Simulation summary

amorphous InGaZnO4 with 6.9 OH per nm², surface Ga atom (bonded to 5 O; 4.4 Å below the adsorbate-free surface's top heavy atom) beside intact adsorbed BCl3, coverage 0.86 per nm² by r2SCAN ΔSCF on r2SCAN+rVV10 geometries (remark: its lab check passed, but had no case like this; one small patch, and a learned potential made the glass; the surface is metastable, as it has a lower form; its calibration, in a metal, may not carry over; a bond of the surface opens) -> core-level Ga 2p3/2 binding energy (from the vacuum level of the adsorbate-free surface, calibrated to one measured line) 1121.93 eV
methylated amorphous SiO2 (a model of SiOCH), with 2.8 Si-CH3 and 1.4 OH per nm², reaction benzaldehyde → C7H6O(CH3)* (in which the surface's Si-C bond parts, with what it took from the surface in brackets), 1.45 nm² cell by rev-vdW-DF2//r2SCAN+rVV10 (remark: r2SCAN+rVV10 missed its lab check on barriers; a lower, reacted state exists; one patch of a glass that a learned potential made; the slab may have a lower form) -> activation barrier (from the adsorbed state) 2.84 eV